1. PtCrO2 (C2/m): GGA-PBEsol heat of formation -1.39 eV atom⁻¹
2. trigonal Ge6Si5Zr (P3m1, #156): PET-MAD-S 1.6 (machine-learned potential) heat of formation 0.10 eV atom⁻¹
3. hexagonal CW: TPSS (remark: doubtful: it includes the strain energy of another functional's geometry) heat of formation -0.23 eV atom⁻¹; vs measured: formation enthalpy -9.67 kcal/mol (α, 298.15 K)
4. orthorhombic ordered Co3P0.5As1.5 (Cmc2_1, #36): GGA-PBE heat of formation -0.24 eV atom⁻¹